MoO2Cl2 adsorbed on a full inhibitor layer of acetic acid (bound by AcOH + OH* → C2H3O2* + H2O; 3.9 per nm²), less one molecule per cell, on a-Ta2O5 slab with 4.7 surface OH per nm² (1.27 nm² periodic slab model) was studied in r2SCAN+rVV10 (remark: one patch of a glass that a learned potential made; the slab has a lower form), where its shortest distance from the molecule's O to the surface's Ta equals 2.16 Å, its shortest distance from the molecule's Mo to an inhibitor's O equals 2.07 Å, its height of the precursor's Mo above the undisturbed layer's top heavy atom equals -2.8 Å and its net Bader charge of the adsorbed molecule equals -0.14 e.